Calculated properties

## substitutional Co on Ni sites at the Σ3 (111)[1-10] STGB in CsCl-structured NiAl, 3.52 solute atoms per nm²
r²SCAN + Landauer transport results
remark: this method missed its lab check on pure metals' clean boundaries; what a magnetic solute adds depends strongly on the functional; the functionals differ on the solute's moment; may not be converged
specific resistance of one spin channel alone (spin up): 1.45 fΩ m²
specific resistance of one spin channel alone (spin down): 2.15 fΩ m²